Calculated properties

r²SCAN+rVV10 run on α-cristobalite SiO2(101) with 4.9 single silanols per nm², band of the free N-H stretch of hydrogen-bonded NH2 bonded to Mo (one mode per cell) at the reacting site after the step O-MoOCl3* + NH3 → O-MoOCl2(NH2)* + HCl (earlier: MoOCl4 binds at O-H and loses Cl as HCl), 1.6 nm² cell (remark: the product may have lower forms) finished: mean length of the stretching bonds = 1.015 Å, Cartesian force constant between the bond's two atoms (along the bond) = 41.6 eV/Å²